clean (2 × 1) Si(001) surface, band of the symmetric Si-Cl stretch of Cl bonded to Si (mixed with the Si-Si stretch of SiH bonded to two Cl and Si; one mode per cell) at the reacting site after the step SiH2Cl2(g) → SiHCl2* + H* (at the two atoms of one dimer (bare Si and bare Si)), simulation cell of 2.4 nm²
functional: PBEsol
remark: the product may have lower forms
harmonic wavenumber: 524 cm-1

α-cristobalite SiO2(101) surface with 4.9 single silanol groups per nm², band of the antisymmetric N-C stretch of CH3 bonded to N (mixed with the rock of CH3 bonded to N; the higher in wavenumber of 2 such; one mode per cell) at the reacting site after the step O-H* + HfCp(NMe2)3 → O-Hf(C5H5)(NMe2)2* + HNMe2, simulation cell of 1.6 nm²
functional: rev-vdW-DF2
remark: such values missed their lab check in r2SCAN+rVV10; the product may have lower forms
harmonic wavenumber: 1149 cm-1

hydroxylated (001) face of monoclinic-phase HfO2 with bridge-bonded OH at an areal density of 7.6 nm⁻², band of the symmetric Si-C stretch of CH3 bonded to Si (one mode per cell) at the reacting site after the step O-H* + SiMe3(NMe2) → O-SiMe3* + HNMe2, simulation cell of 1.1 nm²
functional: PBEsol
remark: such values missed their lab check in r2SCAN+rVV10; the product may have lower forms
harmonic wavenumber: 610 cm-1

fully passivated Ge(100)-2×1 with one OH on each dimer atom along one side of the row and one H on each along the other, band of the skeletal bend at Hf bonded to three N and O (mixed with the motion of the slab's own bonds; Hf-O stretch of O bonded to Ge and Hf; one mode per cell) at the reacting site after the step O-H* + Hf(NEtMe)4 → O-Hf(NEtMe)3* + HNEtMe, simulation cell of 1.3 nm²
functional: r²SCAN+rVV10
remark: the product may have lower forms
harmonic wavenumber: 325 cm-1
harmonic wavenumber with D in place of H: 316 cm-1

clean AlN(10-10), band of the N-N stretch of NH bonded to Al and N (mixed with the skeletal bend at Al bonded to four N; one mode per cell) at the reacting site after the step N2H4(g) → N2H3* + H* (at two bonded surface atoms (bare Al and bare N)), 1.2 nm² cell
functional: r²SCAN+rVV10
remark: the product may have lower forms
harmonic wavenumber: 934 cm-1

clean GaN(10-10), band of the N-H stretch of NH bonded to three Ga (one mode per cell) at the reacting site after the step H2O(g) → OH* + H* (at two bonded surface atoms (bare Ga and bare N)), simulation cell of 1.3 nm²
functional: rev-vdW-DF2
remark: the product may have lower forms
harmonic wavenumber: 3322 cm-1

Hf1 O4 Zr1 (space group Pc), H–La complex (H_i–La_Hf), polar orthorhombic phase, Hf and Zr in alternate (001) planes, charge 0, C1 symmetry, local vibrational mode: the highest of 2, mainly a stretch of O-H
functional: r²SCAN
harmonic wavenumber: 3577 cm-1
harmonic wavenumber (D in place of the defect's H): 2600 cm-1
harmonic wavenumber (¹⁸O in place of ¹⁶O at an O 0.97 Å from the defect's H): 3566 cm-1

(0001) surface of β-Si3N4 bearing 6.0 NH2 and 6.0 NH per square nanometer, band of the N-H stretch of hydrogen-bonded NH bonded to two Si (the higher in wavenumber of 2 such; one mode per cell) at the reacting site after the step N-H* + SiMe3Cl → N-SiMe2Cl* + CH4, simulation cell of 1.5 nm²
functional: HSE06-D3(BJ)
remark: such values missed their lab check in r2SCAN+rVV10; the product may have lower forms
harmonic wavenumber: 3366 cm-1

gaseous MnO3, name: manganese trioxide
functional: ωB97X-D3(BJ)
harmonic wavenumber (mode 1 of 6 in ascending order): 112 cm-1
harmonic wavenumber (mode 2 of 6 in ascending order): 369 cm-1
harmonic wavenumber (mode 3 of 6 in ascending order): 370 cm-1
harmonic wavenumber (mode 4 of 6 in ascending order): 971 cm-1
harmonic wavenumber (mode 5 of 6 in ascending order): 1019 cm-1
harmonic wavenumber (mode 6 of 6 in ascending order): 1019 cm-1

hydroxylated alpha-Al2O3 (0001) carrying 15.3 × 10¹⁴ bridging OH/cm², band of the O-H stretch of OH bonded to two Al (5 modes per cell) at the reacting site after the step O-H* + HfI4 → O-HfI3* + HI, simulation cell of 1.4 nm²
functional: PBEsol
remark: such values missed their lab check in r2SCAN+rVV10; the product may have lower forms
harmonic wavenumber (intensity-weighted mean): 3607 cm-1

gaseous AsH2, name: arsenic dihydride
functional: ωB97X-D3(BJ)
harmonic wavenumber (mode 1 of 3 in ascending order): 1027 cm-1
harmonic wavenumber (mode 2 of 3 in ascending order): 2240 cm-1
harmonic wavenumber (mode 3 of 3 in ascending order): 2248 cm-1

2H-MoS2, H–O complex (H_i–O_S), 2H polytype, at the measured lattice, charge +1, C3v symmetry, local vibrational mode: the 3rd highest of 3
functional: PBEsol
harmonic wavenumber: 505 cm-1